Relaxed structures from a DFT study of interstitial Mn at the 90° Shockley partial in Si (Fd-3m)

They can include metastable forms and reference structures, such as a clean host or a free molecule. Learned potentials proposed many of the starting structures, and made any amorphous part.

The defect in the dipole's cell (MnSi576, charge +1, net moment 4 μB), relaxed in r2SCAN:
577
Lattice="18.8433 -18.9121 -0.0004 21.0148 18.9121 -0.0003 0 0 15.3992" pbc="T T T"
Si 16.464 -12.984 0.046
Si 23.085 -12.992 0.044
Si 18.678 -12.198 0.039
Si 25.257 -12.158 0.036
Si 11.932 -9.845 0.032
Si 14.171 -9.045 -0.001
Si 9.704 -5.788 0.048
Si 30.725 5.8 0.044
Si 32.955 6.669 0.048
Si 26.256 9.052 0.005
Si 28.494 9.855 0.035
Si 15.164 12.181 0.039
Si 21.753 12.211 0.04
Si 17.343 13 0.04
Si 23.969 12.997 0.05
Si 21.013 -16.152 0.1
Si 16.57 -15.343 0.087
Si 7.474 -6.657 0.054
Si 9.694 -3.372 0.069
Si 31.779 -2.88 0.121
Si 5.068 -2.749 0.11
Si 35.378 2.763 0.093
Si 8.648 2.897 0.128
Si 30.74 3.388 0.057
Si 4.345 3.568 0.101
Si 17.245 15.35 0.094
Si 23.872 15.357 0.093
Si 19.422 16.16 0.098
Si 37.976 -0.392 0.173
Si 2.485 0.402 0.191
Si 35.735 0.412 0.22
Si 4.742 -0.393 0.261
Si 31.357 -0.601 0.528
Si 9.089 0.619 0.533
Si 29.087 -0.619 1.448
Si 11.358 0.629 1.424
Si 15.738 -0.396 1.688
Si 24.669 0.399 1.694
Si 26.367 -5.925 1.843
Si 26.424 -3.587 1.803
Si 13.145 -3.473 1.823
Si 19.895 -3.541 1.826
Si 28.637 -2.898 1.787
Si 15.445 -2.741 1.817
Si 22.131 -2.737 1.816
Si 22.405 -0.389 1.755
Si 17.999 0.397 1.75
Si 18.281 2.746 1.812
Si 24.966 2.742 1.822
Si 11.776 2.91 1.783
Si 27.27 3.473 1.799
Si 13.99 3.597 1.8
Si 20.517 3.552 1.824
Si 14.052 5.935 1.841
Si 15.298 -9.832 1.928
Si 21.947 -9.844 1.917
Si 28.52 -9.797 1.864
Si 17.529 -9.051 1.917
Si 24.143 -9.038 1.907
Si 30.74 -6.787 1.859
Si 17.558 -6.689 1.875
Si 24.161 -6.694 1.866
Si 13.083 -5.854 1.879
Si 19.79 -5.899 1.866
Si 20.627 5.911 1.865
Si 27.343 5.857 1.888
Si 16.256 6.708 1.864
Si 22.86 6.702 1.875
Si 9.687 6.799 1.859
Si 16.279 9.053 1.905
Si 22.896 9.064 1.918
Si 11.904 9.809 1.864
Si 25.128 9.846 1.931
Si 18.476 9.855 1.916
Si 17.708 -16.142 2.018
Si 19.903 -15.348 2.017
Si 13.104 -13.005 1.976
Si 19.791 -12.992 1.97
Si 15.33 -12.201 1.965
Si 21.987 -12.198 1.963
Si 10.815 -9.025 1.959
Si 10.826 -6.62 1.961
Si 32.911 -5.96 1.971
Si 6.317 -5.887 1.984
Si 32.845 -3.621 2.049
Si 6.245 -3.515 2.022
Si 34.991 -2.762 2.026
Si 8.465 -2.65 2.03
Si 32 2.66 1.994
Si 5.441 2.768 2.037
Si 34.206 3.54 2.004
Si 7.569 3.66 2.04
Si 7.509 5.992 1.967
Si 29.601 6.624 1.959
Si 29.612 9.032 1.962
Si 18.441 12.209 1.96
Si 25.106 12.217 1.969
Si 20.639 13.003 1.97
Si 20.536 15.359 2.016
Si 22.734 16.151 2.026
Si 1.418 -0.401 2.111
Si 39.027 0.41 2.104
Si 34.692 -0.409 2.157
Si 5.807 0.421 2.211
Si 32.45 0.343 2.329
Si 8.086 -0.312 2.393
Si 12.372 -0.304 3.418
Si 28.033 0.275 3.441
Si 25.723 -0.402 3.608
Si 14.665 0.406 3.588
Si 29.648 -3.753 3.726
Si 16.546 -3.539 3.748
Si 23.193 -3.534 3.747
Si 18.807 -2.751 3.746
Si 25.417 -2.748 3.723
Si 12.023 -2.646 3.74
Si 19.071 -0.399 3.681
Si 21.324 0.41 3.681
Si 14.996 2.749 3.717
Si 28.378 2.653 3.742
Si 21.601 2.76 3.745
Si 17.217 3.542 3.741
Si 23.863 3.551 3.747
Si 10.774 3.758 3.733
Si 18.639 -9.84 3.847
Si 25.225 -9.825 3.836
Si 14.17 -9.048 3.849
Si 20.854 -9.049 3.837
Si 27.422 -9.049 3.791
Si 14.195 -6.667 3.808
Si 20.88 -6.691 3.796
Si 27.421 -6.728 3.773
Si 29.644 -6.058 3.773
Si 16.45 -5.902 3.794
Si 23.094 -5.89 3.786
Si 17.321 5.899 3.783
Si 23.966 5.912 3.795
Si 10.78 6.063 3.772
Si 12.998 6.74 3.771
Si 19.536 6.701 3.795
Si 26.221 6.675 3.81
Si 13.002 9.06 3.791
Si 19.569 9.059 3.836
Si 15.195 9.842 3.835
Si 21.784 9.852 3.847
Si 16.577 -15.344 3.936
Si 16.463 -12.985 3.896
Si 23.085 -12.992 3.894
Si 18.678 -12.2 3.89
Si 25.257 -12.159 3.886
Si 11.93 -9.848 3.883
Si 7.474 -6.655 3.903
Si 9.704 -5.788 3.898
Si 9.694 -3.372 3.919
Si 35.386 2.756 3.931
Si 30.774 3.381 3.89
Si 30.72 5.804 3.905
Si 32.958 6.664 3.897
Si 26.254 9.057 3.851
Si 28.493 9.857 3.883
Si 15.165 12.178 3.883
Si 21.753 12.211 3.889
Si 17.341 13.003 3.891
Si 23.969 12.997 3.899
Si 17.245 15.355 3.942
Si 23.872 15.357 3.943
Si 19.423 16.16 3.95
Si 21.012 -16.152 3.952
Si 31.736 -2.812 3.969
Si 5.068 -2.749 3.96
Si 37.963 -0.394 4.039
Si 2.486 0.402 4.043
Si 8.648 2.897 3.978
Si 4.344 3.567 3.952
Si 4.742 -0.393 4.112
Si 35.71 0.403 4.084
Si 31.343 -0.482 4.276
Si 9.09 0.619 4.383
Si 11.359 0.629 5.273
Si 28.885 -0.757 5.359
Si 15.739 -0.395 5.538
Si 24.641 0.406 5.547
Mn 29.946 1.317 5.45
Si 22.386 -0.387 5.604
Si 18 0.397 5.601
Si 11.776 2.91 5.632
Si 13.99 3.597 5.65
Si 28.52 -9.797 5.714
Si 30.738 -6.787 5.71
Si 17.556 -6.691 5.725
Si 24.15 -6.706 5.717
Si 13.083 -5.854 5.729
Si 19.788 -5.901 5.716
Si 26.355 -5.946 5.697
Si 26.395 -3.612 5.664
Si 13.146 -3.473 5.673
Si 19.891 -3.542 5.676
Si 28.633 -3.027 5.668
Si 15.445 -2.741 5.667
Si 22.126 -2.738 5.667
Si 18.282 2.746 5.663
Si 24.952 2.747 5.669
Si 27.251 3.491 5.678
Si 20.518 3.552 5.675
Si 14.053 5.935 5.69
Si 20.627 5.911 5.715
Si 27.334 5.872 5.734
Si 16.257 6.708 5.713
Si 22.86 6.702 5.726
Si 9.687 6.799 5.709
Si 11.904 9.808 5.714
Si 13.102 -13.001 5.831
Si 19.788 -12.995 5.821
Si 15.331 -12.203 5.817
Si 21.985 -12.201 5.813
Si 15.297 -9.833 5.779
Si 21.943 -9.849 5.767
Si 17.528 -9.053 5.767
Si 10.815 -9.025 5.809
Si 24.138 -9.047 5.757
Si 10.826 -6.62 5.811
Si 32.907 -5.955 5.803
Si 6.317 -5.887 5.833
Si 7.509 5.992 5.817
Si 29.591 6.633 5.813
Si 29.609 9.039 5.809
Si 16.278 9.053 5.754
Si 22.896 9.065 5.767
Si 25.128 9.846 5.781
Si 18.475 9.856 5.765
Si 18.44 12.21 5.81
Si 25.106 12.217 5.819
Si 20.639 13.002 5.82
Si 17.703 -16.143 5.874
Si 19.899 -15.349 5.869
Si 32.838 -3.614 5.864
Si 6.245 -3.515 5.872
Si 34.985 -2.762 5.875
Si 8.465 -2.649 5.88
Si 32.042 2.711 5.915
Si 5.441 2.767 5.888
Si 34.263 3.545 5.858
Si 7.569 3.66 5.89
Si 20.536 15.358 5.868
Si 22.733 16.15 5.876
Si 1.418 -0.401 5.962
Si 34.647 -0.413 6.033
Si 39.026 0.41 5.959
Si 5.808 0.421 6.061
Si 8.087 -0.312 6.242
Si 32.358 0.318 6.23
Si 12.372 -0.304 7.267
Si 27.925 0.29 7.334
Si 14.665 0.406 7.439
Si 19.07 -0.399 7.535
Si 25.657 -0.401 7.472
Si 21.323 0.41 7.54
Si 27.42 -9.056 7.643
Si 20.876 -6.693 7.647
Si 27.419 -6.737 7.627
Si 29.644 -6.079 7.634
Si 16.449 -5.903 7.645
Si 23.09 -5.893 7.638
Si 29.661 -3.779 7.628
Si 16.546 -3.539 7.599
Si 23.183 -3.537 7.598
Si 18.807 -2.751 7.598
Si 25.403 -2.751 7.582
Si 12.023 -2.646 7.59
Si 28.371 2.638 7.59
Si 14.996 2.75 7.567
Si 21.601 2.76 7.598
Si 17.218 3.542 7.591
Si 23.863 3.552 7.604
Si 10.774 3.758 7.583
Si 17.321 5.899 7.633
Si 23.965 5.913 7.647
Si 10.78 6.063 7.622
Si 12.999 6.74 7.62
Si 19.536 6.701 7.645
Si 13.002 9.06 7.64
Si 16.461 -12.987 7.75
Si 23.084 -12.994 7.745
Si 18.676 -12.201 7.74
Si 25.256 -12.161 7.736
Si 11.928 -9.849 7.733
Si 18.637 -9.842 7.698
Si 25.223 -9.829 7.687
Si 20.852 -9.051 7.688
Si 14.169 -9.049 7.7
Si 14.195 -6.667 7.658
Si 9.705 -5.788 7.748
Si 30.711 5.807 7.748
Si 26.219 6.678 7.665
Si 19.569 9.06 7.685
Si 26.254 9.059 7.702
Si 15.193 9.848 7.679
Si 21.784 9.851 7.697
Si 28.493 9.858 7.735
Si 15.161 12.186 7.725
Si 21.753 12.211 7.739
Si 17.339 13.004 7.739
Si 23.969 12.997 7.749
Si 21.012 -16.154 7.803
Si 16.572 -15.345 7.793
Si 7.474 -6.655 7.753
Si 9.695 -3.372 7.768
Si 31.774 -2.875 7.817
Si 5.068 -2.75 7.81
Si 35.379 2.756 7.817
Si 8.649 2.897 7.827
Si 30.734 3.387 7.778
Si 4.344 3.566 7.802
Si 32.951 6.662 7.753
Si 17.24 15.356 7.795
Si 23.872 15.357 7.793
Si 19.419 16.16 7.798
Si 37.95 -0.395 7.885
Si 2.486 0.401 7.894
Si 35.69 0.4 7.949
Si 4.742 -0.394 7.962
Si 31.308 -0.599 8.217
Si 9.092 0.619 8.232
Si 29.041 -0.621 9.138
Si 11.36 0.629 9.122
Si 15.739 -0.395 9.389
Si 24.632 0.408 9.424
Si 26.364 -5.93 9.546
Si 26.421 -3.593 9.51
Si 13.146 -3.473 9.523
Si 19.89 -3.543 9.528
Si 28.635 -2.904 9.5
Si 15.445 -2.741 9.518
Si 22.123 -2.739 9.521
Si 22.381 -0.388 9.467
Si 17.999 0.398 9.454
Si 18.281 2.747 9.513
Si 24.966 2.75 9.521
Si 11.777 2.911 9.482
Si 27.271 3.488 9.542
Si 13.991 3.597 9.5
Si 20.518 3.552 9.527
Si 14.053 5.936 9.54
Si 15.294 -9.837 9.63
Si 21.945 -9.846 9.618
Si 28.52 -9.801 9.565
Si 17.525 -9.055 9.617
Si 24.141 -9.041 9.607
Si 30.741 -6.8 9.569
Si 17.555 -6.692 9.575
Si 24.158 -6.697 9.567
Si 13.083 -5.853 9.579
Si 19.787 -5.902 9.567
Si 20.627 5.911 9.566
Si 27.337 5.868 9.583
Si 16.256 6.71 9.561
Si 22.86 6.702 9.578
Si 9.686 6.796 9.559
Si 16.277 9.056 9.6
Si 22.896 9.065 9.618
Si 11.905 9.799 9.568
Si 25.128 9.847 9.632
Si 18.475 9.856 9.615
Si 17.704 -16.143 9.726
Si 19.9 -15.349 9.72
Si 13.094 -13.014 9.683
Si 19.789 -12.994 9.671
Si 15.322 -12.208 9.668
Si 21.986 -12.199 9.663
Si 10.815 -9.024 9.66
Si 10.826 -6.619 9.66
Si 32.913 -5.975 9.661
Si 6.318 -5.887 9.683
Si 32.855 -3.641 9.733
Si 6.245 -3.515 9.721
Si 34.988 -2.76 9.732
Si 8.466 -2.65 9.729
Si 31.966 2.651 9.734
Si 5.441 2.767 9.737
Si 34.185 3.527 9.716
Si 7.569 3.659 9.74
Si 7.508 5.99 9.668
Si 29.594 6.633 9.667
Si 29.61 9.037 9.66
Si 18.439 12.21 9.659
Si 25.106 12.217 9.669
Si 20.638 13.003 9.669
Si 20.534 15.358 9.717
Si 22.732 16.149 9.725
Si 1.413 -0.402 9.81
Si 39.019 0.408 9.806
Si 34.617 -0.415 9.894
Si 5.811 0.42 9.909
Si 8.089 -0.312 10.091
Si 32.333 0.314 10.078
Si 12.371 -0.304 11.117
Si 28.04 0.311 11.137
Si 25.744 -0.4 11.3
Si 14.664 0.407 11.289
Si 29.649 -3.751 11.444
Si 16.546 -3.539 11.449
Si 23.194 -3.533 11.447
Si 18.805 -2.75 11.449
Si 25.416 -2.742 11.426
Si 12.023 -2.646 11.44
Si 19.068 -0.398 11.389
Si 21.32 0.411 11.397
Si 28.403 2.651 11.448
Si 14.996 2.75 11.417
Si 21.605 2.761 11.447
Si 17.217 3.544 11.441
Si 10.774 3.757 11.433
Si 18.638 -9.842 11.547
Si 25.225 -9.826 11.536
Si 27.421 -9.052 11.492
Si 20.853 -9.049 11.537
Si 14.196 -6.666 11.508
Si 20.88 -6.691 11.496
Si 27.422 -6.732 11.474
Si 29.641 -6.056 11.475
Si 16.449 -5.902 11.495
Si 23.095 -5.889 11.487
Si 23.869 3.552 11.453
Si 17.32 5.902 11.483
Si 23.967 5.913 11.498
Si 10.78 6.062 11.472
Si 12.999 6.737 11.472
Si 19.536 6.701 11.495
Si 26.222 6.676 11.514
Si 13.003 9.057 11.494
Si 19.569 9.059 11.535
Si 15.196 9.84 11.533
Si 21.784 9.851 11.547
Si 16.561 -15.347 11.639
Si 16.459 -12.988 11.597
Si 23.085 -12.993 11.594
Si 18.674 -12.201 11.589
Si 25.257 -12.159 11.586
Si 11.931 -9.847 11.583
Si 14.169 -9.047 11.55
Si 7.474 -6.655 11.603
Si 9.705 -5.787 11.598
Si 9.695 -3.371 11.618
Si 30.731 3.383 11.617
Si 30.722 5.798 11.599
Si 32.951 6.667 11.601
Si 26.255 9.057 11.552
Si 28.493 9.858 11.585
Si 15.167 12.174 11.581
Si 21.753 12.211 11.589
Si 17.341 13.002 11.591
Si 23.969 12.995 11.6
Si 17.244 15.354 11.647
Si 23.872 15.355 11.642
Si 19.421 16.161 11.65
Si 21.014 -16.153 11.651
Si 31.775 -2.885 11.673
Si 5.068 -2.751 11.659
Si 37.948 -0.394 11.736
Si 2.49 0.402 11.738
Si 35.365 2.757 11.652
Si 8.649 2.896 11.677
Si 4.345 3.567 11.651
Si 4.745 -0.394 11.808
Si 35.688 0.401 11.794
Si 31.331 -0.609 12.076
Si 9.09 0.618 12.083
Si 29.066 -0.622 12.986
Si 11.359 0.628 12.973
Si 15.736 -0.395 13.24
Si 28.644 -2.903 13.341
Si 22.41 -0.387 13.307
Si 17.996 0.399 13.305
Si 24.675 0.403 13.251
Si 11.776 2.91 13.333
Si 28.52 -9.798 13.414
Si 30.737 -6.786 13.412
Si 17.557 -6.69 13.424
Si 24.162 -6.695 13.416
Si 13.083 -5.853 13.429
Si 19.79 -5.9 13.416
Si 26.367 -5.926 13.394
Si 26.429 -3.588 13.355
Si 13.145 -3.473 13.373
Si 19.894 -3.541 13.376
Si 15.445 -2.74 13.368
Si 22.13 -2.735 13.367
Si 18.283 2.748 13.363
Si 24.973 2.748 13.37
Si 27.273 3.482 13.376
Si 13.99 3.596 13.35
Si 20.52 3.553 13.376
Si 14.053 5.934 13.392
Si 20.628 5.911 13.416
Si 27.341 5.862 13.432
Si 16.256 6.71 13.414
Si 22.861 6.702 13.427
Si 9.687 6.798 13.409
Si 11.903 9.809 13.415
Si 13.097 -13.013 13.529
Si 19.79 -12.992 13.52
Si 15.323 -12.206 13.516
Si 21.987 -12.198 13.512
Si 15.296 -9.836 13.479
Si 21.947 -9.844 13.467
Si 17.527 -9.053 13.467
Si 10.814 -9.023 13.509
Si 24.143 -9.038 13.456
Si 10.826 -6.619 13.51
Si 32.915 -5.979 13.513
Si 6.318 -5.888 13.534
Si 7.509 5.991 13.517
Si 29.597 6.631 13.51
Si 29.611 9.035 13.51
Si 16.278 9.055 13.456
Si 22.896 9.064 13.468
Si 25.129 9.844 13.483
Si 18.476 9.855 13.465
Si 18.441 12.208 13.509
Si 25.107 12.215 13.52
Si 20.639 13.002 13.519
Si 17.704 -16.141 13.569
Si 19.9 -15.347 13.567
Si 32.859 -3.648 13.584
Si 6.245 -3.516 13.572
Si 34.99 -2.759 13.581
Si 8.465 -2.65 13.579
Si 39.036 0.412 13.644
Si 31.97 2.659 13.571
Si 5.442 2.767 13.587
Si 34.189 3.528 13.562
Si 7.569 3.66 13.59
Si 20.536 15.357 13.566
Si 22.734 16.15 13.574
Si 1.423 -0.401 13.654
Si 34.629 -0.412 13.746
Si 5.807 0.42 13.759
Si 8.087 -0.312 13.942
Si 32.347 0.322 13.929
Si 12.37 -0.305 14.968
Si 28.057 0.304 14.99
Si 25.756 -0.4 15.15
Si 14.662 0.406 15.139
Si 19.076 -0.398 15.233
Si 21.332 0.409 15.235
Si 27.422 -9.049 15.341
Si 20.882 -6.689 15.345
Si 27.424 -6.729 15.322
Si 29.643 -6.05 15.325
Si 16.451 -5.901 15.344
Si 23.097 -5.887 15.335
Si 29.652 -3.744 15.29
Si 16.548 -3.538 15.298
Si 23.197 -3.531 15.294
Si 18.809 -2.75 15.296
Si 25.419 -2.741 15.27
Si 12.022 -2.647 15.29
Si 28.415 2.646 15.283
Si 14.996 2.749 15.267
Si 21.606 2.759 15.298
Si 17.217 3.543 15.291
Si 23.869 3.548 15.299
Si 10.774 3.758 15.283
Si 17.321 5.9 15.333
Si 23.969 5.91 15.347
Si 10.78 6.063 15.322
Si 12.998 6.74 15.32
Si 19.536 6.702 15.345
Si 13.002 9.061 15.341
Si 18.64 -9.839 15.396
Si 25.226 -9.825 15.386
Si 20.855 -9.047 15.386
Si 14.197 -6.665 15.358
Si 26.226 6.669 15.362
Si 19.569 9.06 15.386
Si 15.195 9.844 15.387
Si 21.784 9.852 15.397
